First-principles data

[r2SCAN+rVV10] biaxially strained (−1.5%) clean Si(001)-(2×1), reaction SiHCl3(g) → SiHCl2* + Cl* (dissociative adsorption; the two halves go to the two atoms of one dimer) at whichever two nearby dimer atoms give the lowest path (bare Si and bare Si), 2.29 nm² surface cell: length of the new Si-Si bond in the product = 2.33 Å, length of the new Cl-Si bond in the product = 2.08 Å
[ωB97M-V//ωB97X-D3(BJ)] gas-phase dissociation SiCpF⁺ → SiF + Cp⁺ (remark: not checked against measurements): dissociation energy at 0 K = 3.37 eV
[transition-state theory on r2SCAN+rVV10] bare Mo(110), bis(ethylbenzene)molybdenum adsorbed on a full inhibitor layer of butylphosphonic acid (bound by BuPO3H2 → PC4H10O3* + ½ H2; 5.9 per nm²), less one molecule per cell,, 1.54 nm² cell, gas at 10 Pa (remark: not checked against measurements; the reference layer relaxed to a lower form; with estimated vibrations): log10 of the equilibrium fractional coverage by the intact molecule, ignoring reactions (250 °C) = -10.0
[transition-state theory on ωB97M-V//PBE0-D3(BJ)] the gas-phase reaction VCl4 + NH3 → VCl3(NH2) + HCl (remark: not checked against measurements; the barrier from the reactants' complex may be much higher): log10 of the rate per molecule in s⁻¹ under 100 Pa of the co-reactant (200 °C) = -4.9, log10 of the rate per molecule in s⁻¹ under 100 Pa of the co-reactant (300 °C) = -3.5, log10 of the rate per molecule in s⁻¹ under 100 Pa of the co-reactant (400 °C) = -2.5
[r2SCAN+rVV10] atomic Cl adsorbed on fluorinated bixbyite Y2O3(111), with 3.1 bridging F per nm², coverage of 0.52 nm⁻² (remark: a self-trapped state could be lower; the gap nearly closes, so it's sensitive to the cell and method): shortest bond from adsorbate Cl to surface Y = 2.92 Å
[a collision-limit estimate on CCSD(T)//PBE0-D3(BJ)] gas-phase reaction Zr(vinyl)4 → Zr(vinyl)3 + vinyl (remark: not checked against measurements): log10 of an upper bound on the high-pressure rate constant in s⁻¹ (200 °C) = -15.9, log10 of an upper bound on the high-pressure rate constant in s⁻¹ (300 °C) = -9.8, log10 of an upper bound on the high-pressure rate constant in s⁻¹ (400 °C) = -5.5
[ωB97X-D3(BJ)] gaseous In(O2CH)2⁺, singlet, cation of: bis(formato)indium: In-O distance (center to ligand) = 2.111 Å, smallest O-In-O angle = 62 degrees, largest O-In-O angle = 137 degrees
[ωB97M-V//ωB97X-D3(BJ)] gaseous NbF2Cl, name: chlorodifluoroniobium (remark: not checked against measurements; a ground state's spin is unsure): adiabatic electron affinity = 1.29 eV, anion vertical detachment energy = 1.81 eV
[TASK] Ge on In's site near the interface of amorphous HfO2 on amorphous In2O3, 3.1 Å into the amorphous In2O3 from interface 1 (remark: one site in one model; shallow levels aren't counted; includes a wider rearrangement of the stack): stable charge with the Fermi level at the VBM of amorphous In2O3 = 3 e, stable charge with the Fermi level at the CBM of amorphous In2O3 = 1 e
[r2SCAN] alpha-Al2O3 (space group R-3c), C on O's site next to Si on Al's site, charge -1, C1 symmetry, local vibrational mode: the 2nd highest of 2 (remark: its lab check passed, but had no case like this): isotope shift of the harmonic wavenumber (³⁰Si in place of ²⁸Si at the defect's Si) = -0.8 cm-1, isotope shift of the harmonic wavenumber (¹³C in place of ¹²C at the defect's C) = -27.5 cm-1
[DD-r2SCAN] m-hafnium dioxide, Mo interstitial defect, N↑ − N↓ equivalent to 0 μB at q = +6 and 1 μB at q = +5 (remark: an unsure charge correction; the host also self-traps holes; such barriers missed their lab check, and real ones can be far lower): classical capture barrier from the configuration-coordinate curves (hole capture at charge +5) = 0.03 eV, Marcus capture barrier (hole capture at charge +5) = 0.03 eV
[transition-state theory on ωB97M-V//PBE0-D3(BJ)] gas-phase reaction InMe2(dmp) + H2O → InMe2(OH) + NMe2Pr, dmp: 3-dimethylaminopropyl (remark: not checked against measurements; the barrier from the reactants' complex may be much higher): log10 of the rate per molecule in s⁻¹ under 100 Pa of the co-reactant (200 °C) = -6.3, log10 of the rate per molecule in s⁻¹ under 100 Pa of the co-reactant (300 °C) = -4.8, log10 of the rate per molecule in s⁻¹ under 100 Pa of the co-reactant (400 °C) = -3.7
[a collision-limit estimate on ωB97M(2)//PBE0-D3(BJ)] gas-phase reaction IrCp(CO)(SMe2) → IrCp(SMe2) + CO (remark: not checked against measurements; a ground state's spin is unsure): log10 of an upper bound on the high-pressure rate constant in s⁻¹ (200 °C) = -12.5, log10 of an upper bound on the high-pressure rate constant in s⁻¹ (300 °C) = -7.1, log10 of an upper bound on the high-pressure rate constant in s⁻¹ (400 °C) = -3.2
[r2SCAN ΔSCF on r2SCAN+rVV10 geometries] bare W(110), surface W atom (bonded to 10 W, and to N of the adsorbate; 0.1 Å above the adsorbate-free surface's top heavy atom) beside intact adsorbed SiMe3(NHSiMe3), coverage 0.88 per nm² (remark: its lab check passed, but had no case like this; at best metastable, as a reacted form is lower): core-level W 4f7/2 binding energy (from the Fermi level, calibrated to one measured line) = 31.32 eV, core-level W 4f7/2 binding-energy shift (relative to the substrate's own line) = -0.07 eV, initial-state part of the W 4f7/2 shift (relative to the substrate's own line) = 0.13 eV, final-state (screening) part of the W 4f7/2 shift (relative to the substrate's own line) = -0.20 eV
[r2SCAN with semicore states] a-InGaZnO (In:Ga:Zn = 4:2:3), O atom (bonded to 3 In and 1 Zn at 1.97 to 2.20 Å), quenched sample no. 1, free of defects (remark: such values missed their lab check; a learned potential made the glass): quadrupole coupling C_Q of ¹⁷O = -1.66 MHz
[ωB97M-V//ωB97X-D3(BJ)] gaseous Cu(nacnac)(NH3), name: ammine(N,N'-dimethyl-2,4-pentanediiminato)copper (remark: not checked against measurements; the ion is at best metastable): anion vertical detachment energy (the anion is in loosely held pieces) = 0.21 eV
[collision-limit rate theory on PBE0-D3(BJ)//ωB97X-D3(BJ)] the gas-phase ligand exchange NbBr5 + AlI3 → NbBr4I + AlBrI2 (remark: not checked against measurements; no saddle was found, and the real rate may be far lower): log10 of an upper bound on the rate constant in cm³ molecule⁻¹ s⁻¹ (100 °C, high-pressure limit) = -9.9, log10 of an upper bound on the rate constant in cm³ molecule⁻¹ s⁻¹ (200 °C, high-pressure limit) = -9.8, log10 of an upper bound on the rate constant in cm³ molecule⁻¹ s⁻¹ (300 °C, high-pressure limit) = -9.8, log10 of an upper bound on the rate constant in cm³ molecule⁻¹ s⁻¹ (400 °C, high-pressure limit) = -9.7
[transition-state theory on ωB97M-V//PBE0-D3(BJ)] gas-phase reaction GeH3(NiPr2) → GeH2 + HNiPr2 (remark: not checked against measurements): log10 of the high-pressure rate constant in s⁻¹ (200 °C) = -10.8, log10 of the high-pressure rate constant in s⁻¹ (300 °C) = -6.6, log10 of the high-pressure rate constant in s⁻¹ (400 °C) = -3.6
[LAK on r2SCAN geometries] a-InGaZnO4 at a low density of 5.53 g/cm³, In atom (neighbours O at 2.12, 2.14, 2.15 and 2.37 Å; nearest metal Zn at 3.15 Å; 3.22 Å from the defect) with the most spin in its sphere at an O vacancy holding one H (charge 0; as H on metal; the missing O was bonded to 1 In, 1 Ga and 1 Zn; nearest metals Zn at 1.8 Å, In at 2.4 Å, Ga at 2.8 Å, In at 3.2 Å and Zn at 3.4 Å) (remark: not checked against measurements; a learned potential made the glass; it may ionize in a larger cell; the isotropic part lacks core polarization; this form is never the stable one in HSE06): isotropic ¹¹⁵In hyperfine coupling = 5743 MHz, principal ¹¹⁵In hyperfine value (smallest in size) = 5659 MHz, principal ¹¹⁵In hyperfine value (middle in size) = 5660 MHz, principal ¹¹⁵In hyperfine value (largest in size) = 5911 MHz
[scalar-relativistic LDA] an isolated pair of neutral Cd and Ba atoms, lowest electronic state found, relative to the separate atoms (remark: not checked against measurements): interaction energy (0.8 Å apart) = 730.0 eV, interaction energy (0.9 Å apart) = 459.9 eV, interaction energy (1 Å apart) = 289.7 eV, interaction energy (1.1 Å apart) = 185.4 eV, interaction energy (1.2 Å apart) = 121.4 eV, interaction energy (1.3 Å apart) = 81.37 eV
[rev-vdW-DF2//r2SCAN+rVV10] BuPO3H2 adsorbed on Si0.5Ge0.5(100)-(2×1), with one H on each dimer atom, molecular adsorption, coverage 0.41 nm⁻² (remark: not checked against measurements; one random arrangement of the alloy; at best metastable, as a reacted form is lower in r2SCAN+rVV10): adsorption energy (negative if bound) = -0.65 eV
[r2SCAN] a-InGaZnO (In:Ga:Zn = 2:1:1), Ga atom (bonded to 4 O; 2.57 Å from the defect) at an O vacancy (charge +2; the missing O was bonded to 1 In and 2 Ga; nearest metals In at 2.0 Å, Ga at 2.6 Å, Ga at 2.7 Å, Zn at 3.1 Å and Zn at 3.3 Å) (remark: not checked against measurements; a learned potential made the glass; without the cell's charged background, about 0.2 eV higher per unit of positive charge; with the core hole its sign may differ): initial-state Ga 1s binding-energy shift (relative to its element's mean in the defect-free film) = 0.37 eV, initial-state Ga 1s binding-energy shift (relative to the same atom without the defect) = 0.35 eV
[CCSD(T)//PBE0-D3(BJ)] gas-phase reaction IrF3 + SiH4 → IrHF2 + SiH3F (remark: not checked against measurements; the program warned about an electronic state): reaction enthalpy at 298 K = -232.6 kJ/mol
[RPBE] tetragonal TaNi3 (remark: not checked against measurements): squared Drude plasma energy (along a) = 18.3 eV², squared Drude plasma energy (along c) = 13.9 eV²
[B2GP-PLYP-D3(BJ)//ωB97X-D3(BJ)] gas-phase dissociative electron attachment e⁻ + iPrOH → (CH3)2COH⁻ + H, parent molecule: isopropanol (remark: not checked against measurements): thermochemical threshold energy at 0 K = 3.98 eV
[rev-vdW-DF2] C2 adspecies on the Si termination of tetragonal WSi2(112) (remark: this method missed its lab check): formation energy (against CH4(g) and H2(g)) = 4.04 eV
[r2SCAN with half a core hole] a-InGaZnO (In:Ga:Zn = 1:1:2), O atom (neighbours Ga at 1.82 Å (which has 4 O), Zn at 1.94 Å (4 O), In at 2.10 Å (5 O)), pristine, quenched model 2, 1 eV broadening, energies calibrated against the measured ZnO peak (remark: such values missed their lab check; a learned potential made the glass): onset of the O K-edge absorption (where the cross-section reaches 0.25 Mb) = 531.95 eV, centroid of the O K-edge absorption (over 528 to 548 eV) = 538.81 eV, peak energy of the O K-edge absorption (1st of 2 peaks) = 536.5 eV, peak energy of the O K-edge absorption (2nd of 2 peaks) = 539.9 eV
[RPBE] Cl impurity in a Σ5(001) twist boundary of FCC Cu, with 1.56 solute atoms per square nanometre (remark: the same calculation in r2SCAN missed its lab check): segregation energy from its most stable site in bulk Cu (negative if bound) (most stable site) = -0.76 eV
[DD-PBE0] an O vacancy in amorphous In2O3, 180-atom sample no. 7, Fermi level at the conduction band minimum, against ½O2 (remark: a learned potential made the glass; not checked against measurements; corrected for the glass's own relaxation): lowest formation energy plus long-range migration barrier (charge +2) = 3.20 eV
[PBE0-D3(BJ)//ωB97X-D3(BJ)] dissociative electron attachment to gas-phase CF3OCHF2 yielding F⁻ and CHF2OCF2, parent molecule: difluoromethyl trifluoromethyl ether (remark: not checked against measurements): thermochemical threshold energy at 0 K = 2.05 eV
[r2SCAN+rVV10] t-Hf0.5Zr0.5O2:Al (P42/nmc) with 18.8% Al on the cation sublattice and 4.69% charge-compensating V_O on the O sublattice, zero stress, one Hf13Zr13Al6O61 special quasirandom structure (SQS) (remark: not checked against measurements; the tetragonal cell is distorted, and is tetragonal only on average): calculated band gap (counting any defect levels) = 4.3 eV
[transition-state theory on HSE06-D3(BJ)//r2SCAN+rVV10] amorphous Si3N4 with surface densities of 4.3 NH2 and 4.3 NH per nm², reaction N-[C3H7Cl2Si]* + MoO2Cl2 → N-MoOCl2(O[C3H7Cl2Si])* at a full inhibitor layer of trichloro(propyl)silane (bound by Si(nPr)Cl3 + H* → SiC3H7Cl2* + HCl; 2.6 per nm²), 1.16 nm² slab cell, gas phase at 10 Pa (remark: not checked against measurements; its edge-sharing tetrahedra may be unusually reactive; one patch of a glass that a learned potential made; the slab has a lower form; the top may be a constrained point on the way into the layer; with estimated vibrations): log10 of the rate constant of the reaction from the adsorbed state in s⁻¹ (400 °C) = -6.2